YScVAsO8 (space group I-4m2) / mBEEF / E_mix (ref. Y2VAsO8 and Sc2VAsO8, both I-4m2) 24.04 meV per atom